DFT results

1. W₅Ti₃ (No. 6): SG4 DOS near EF (about ±0.2 eV) 0.996 states/eV per atom